Q: What does Monte Carlo on r²SCAN's valleys give for AlBeAsTe [R3m] (bands: r2scan, direction: fastest, kelvin: 300, field: 100, length: 50)?
A: The μ$_{e}$ along the field (Monte Carlo) is 320 cm²/Vs.